First-principles data

When Y2Fe2In in Cmmm (+0.8% biaxial strain in the (010) plane) is calculated with DFT (PBEsol), the volume is 20.2 Å³/atom.

We ran PET-OMat-S (machine-learned potential) on Ti6CrWFe4 in I4/mmm and found that its bulk modulus is 169 GPa.

When ThSi2-type YSi2 (+0.5% biaxial strain in the (110) plane) is calculated with MN12-SX, the calculated band gap is 0.00 eV. In the lab, unstrained YSi2 (phase not stated) shows a band gap of 0 eV (metallic, no gap).

When HfMn2Zn3 in P4/mmm is calculated with DFT-LDA, the net moment is 0.00 μB/atom.